PBEsol run on orthorhombic Co2LaZn5 (Immm) finished: elastic Debye temperature = 276.7 K
PBEsol run on monoclinic C7Ta6W (C2/m) finished: elastic Debye temperature = 576.3 K